First-principles data

formula; system; functional; ΔE_mix vs. isostructural 2D YCI and 2D YCBr [meV/atom]
Y4C4I3Br; 2D form; PET-MAD-S 1.6 (machine-learned potential); 1.331